DFT results

At the hybrid DFT (HSE06) level, Ga substituting for Hg in MgCd2HgSe4 [I-42m] (1 in 5) shows a calculated maximum gap around the Fermi energy of 1.491 eV and a calculated ε(lowest unoccupied) − ε(highest occupied) of 0.000 eV. At the hybrid DFT (HSE06) level, Ba3V2O8 [R-3m] shows a calculated maximum gap around the Fermi energy of 5.494 eV and a calculated ε(lowest unoccupied) − ε(highest occupied) of 5.494 eV. Experiment gives Ba3V2O8 (R-3m) an optical gap of 4.0 eV (rhombohedral, fundamental absorption boundary, optical absorption). According to hybrid DFT (HSE06), calcium at the lanthanum position (8-fold site) in La2SiO5 [P2_1/c] (1/8 substitution) has a calculated maximum gap around the Fermi energy of 4.309 eV, a calculated ε(lowest unoccupied) − ε(highest occupied) of 1.920 eV, a net spin magnetization integrated over the cell of 1 μB and a maximum site-projected spin moment of 0.830 μB. When La2SiO5 (P21/c) is measured, the optical gap is 4.94 eV (undoped, indirect Tauc plot, diffuse reflectance). At the r²SCAN+D3(BJ) level, In7GaSe7S [Pm] shows a calculated maximum gap around the Fermi energy of 0.893 eV and a calculated ε(lowest unoccupied) − ε(highest occupied) of 0.893 eV. At the DFT (LDA) level, lead at the tin position (next to 4 S and 2 Se) in a sheet of HfSn2S3Se3 (x_Pb = 16.7%) shows a calculated maximum gap around the Fermi energy of 0.240 eV and a calculated ε(lowest unoccupied) − ε(highest occupied) of 0.240 eV. At the TM level, a neutral native tin interstitial in BaSn2O3 [Pnna] (24-atom supercell) shows a calculated maximum gap around the Fermi energy of 0.610 eV and a calculated ε(lowest unoccupied) − ε(highest occupied) of 0.610 eV. According to DD-RSH-CAM, silver at the tantalum position in trirutile NiTa2O6 (x_Ag = 12.5%) has a calculated maximum gap around the Fermi energy of 2.570 eV, a calculated ε(lowest unoccupied) − ε(highest occupied) of 1.818 eV, a net spin magnetization integrated over the cell of 8 μB and a maximum site-projected spin moment of 1.850 μB. At the revPBE0 level, a neutral lead vacancy in Pb2CdS3 [P-3m1] (24-atom supercell) shows a calculated maximum gap around the Fermi energy of 1.269 eV. According to DFT (r2SCAN), a neutral native oxygen interstitial in BaSrAl4O8 [Imm2] (28-atom supercell) (remark: doubtful) has a calculated maximum gap around the Fermi energy of 4.570 eV and a calculated ε(lowest unoccupied) − ε(highest occupied) of 4.570 eV. According to hybrid DFT (HSE06), N substituting for P (next to 4 Ga) in InGa3P4 [Amm2] (1 in 16) has a calculated maximum gap around the Fermi energy of 0.992 eV and a calculated ε(lowest unoccupied) − ε(highest occupied) of 0.992 eV. At the B1WC level, sulfur at the fluorine position (site 1 of 2) in Li5HF4 [R-3m] (1/16 substitution) shows a calculated maximum gap around the Fermi energy of 4.599 eV, a calculated ε(lowest unoccupied) − ε(highest occupied) of 0.000 eV, a net spin magnetization integrated over the cell of 1 μB and a maximum site-projected spin moment of 0.450 μB. According to MS0, antimony at the bismuth position (site 3 of 3) in Bi3InS6 [Cm] (1/9 substitution) has a calculated maximum gap around the Fermi energy of 1.091 eV and a calculated ε(lowest unoccupied) − ε(highest occupied) of 1.091 eV. According to optPBE-vdW, ScAg2GaS4 [I-4] has a calculated maximum gap around the Fermi energy of 1.772 eV and a calculated ε(lowest unoccupied) − ε(highest occupied) of 1.772 eV. At the hybrid DFT (HSE06) level, Cs3AuO [P6_3/mmc] shows a calculated maximum gap around the Fermi energy of 2.447 eV and a calculated ε(lowest unoccupied) − ε(highest occupied) of 2.447 eV. According to GW (G₀W₀@r²SCAN), aluminum at the gallium position (site 2 of 8) in Ga8P5As3 [P3m1] (1/24 substitution) has a calculated maximum gap around the Fermi energy of 1.733 eV and a calculated ε(lowest unoccupied) − ε(highest occupied) of 1.733 eV. According to hybrid DFT (HSE06), SnPtS2Se2 [C2] has a calculated maximum gap around the Fermi energy of 0.714 eV and a calculated ε(lowest unoccupied) − ε(highest occupied) of 0.714 eV. At the hybrid DFT (HSE06) level, K2ZrF6 [C2/c] shows a calculated maximum gap around the Fermi energy of 8.079 eV and a calculated ε(lowest unoccupied) − ε(highest occupied) of 8.079 eV. According to hybrid DFT (HSE06), a neutral Y-on-In antisite in Y3Sc2InN6 [P4mm] (48-atom cell) has a calculated maximum gap around the Fermi energy of 1.233 eV and a calculated ε(lowest unoccupied) − ε(highest occupied) of 1.233 eV. According to optB86b-vdW, a sheet of RhSbS3 has a calculated maximum gap around the Fermi energy of 0.295 eV and a calculated ε(lowest unoccupied) − ε(highest occupied) of 0.295 eV. At the DD-r²SCANH level, SrCaU2O8 [P2/m] shows a calculated maximum gap around the Fermi energy of 3.961 eV and a calculated ε(lowest unoccupied) − ε(highest occupied) of 3.961 eV. At the MS-PBEl level, a neutral lead vacancy (next to 1 Se and 5 Te) in Pb2CdSeTe2 [C2/m] (36-atom supercell) (remark: doubtful: the cells may differ in a second way, such as a distortion that only some of them made, so their differences needn't come from the stated change) shows a calculated maximum gap around the Fermi energy of 0.466 eV. According to r²SCAN+rVV10, CaY2ZrO6 [R3] has a calculated maximum gap around the Fermi energy of 5.119 eV and a calculated ε(lowest unoccupied) − ε(highest occupied) of 5.119 eV. At the hybrid DFT (HSE06) level, gallium at the aluminum position in ScCr2AlS6 [R3] (1/4 substitution) shows a calculated maximum gap around the Fermi energy of 1.591 eV, a calculated ε(lowest unoccupied) − ε(highest occupied) of 1.591 eV, a net spin magnetization integrated over the cell of 24 μB and a maximum site-projected spin moment of 2.987 μB. At the M11 level, a neutral tellurium vacancy (site 3 of 8) in BeCd2Zn5Te8 [R3m] (48-atom supercell) shows a calculated maximum gap around the Fermi energy of 6.330 eV and a calculated ε(lowest unoccupied) − ε(highest occupied) of 6.330 eV.